First-principles data

With r2SCAN, we obtain for a Zn atom (neighbours O at 1.94, 1.96 and 2.22 Å; H at 1.60 Å; nearest metal In at 2.79 Å; 1.6 Å from the defect) at an O vacancy with one H 2.9 Å away (charge -1; as H on metal; the missing O was bonded to 3 In and 1 Zn; the metals nearest to the vacant site are In at 1.9 Å, In at 2.1 Å, Zn at 2.2 Å, In at 2.2 Å and In at 3.6 Å) in amorphous phase of In-Ga-Zn-O with 4:1:1 cation stoichiometry (remark: such values missed their lab check; a learned potential made the glass; it may ionize in a larger cell; metals trap two of the electrons, and in HSE06 such forms are almost never as stable as charge +1) an electric quadrupole interaction constant C_Q(⁶⁷Zn) of 26.7 MHz and a η_Q of 0.22. With HSE06-D3//r²SCAN+rVV10, we obtain for SiHMe3 adsorbed on amorphous Al2O3 with 7.2 F per nm² (associative (non-dissociative) adsorption at 0.90 nm⁻²) (remark: not checked against measurements; one small patch, and a learned potential made the glass; the surface is metastable, as it has a lower form) an adsorption energy, defined as E(adsorbate/surface) − E(surface) − E(free adsorbate) of -1.00 eV.